Calculations on Ru$_{6}$NiCo in No. 65 (using the CoNiCu$_{6}$ cell parameters) with DFT-PBEsol yield a nearest-neighbor distance averaged over all atoms of 2.387 angstrom and an average Ru-site bond length (14 nearest neighbors) of 2.614 angstrom.